Task: estimate the DFT (PBEsol) result for an isolated sheet of Ga6Te2SSe3 (remark: doubtful: the cell and its end members may not have kept one structure).
Answer: energy of mixing from Ga2TeSe and Ga2SSe as such sheets -10.07 meV/atom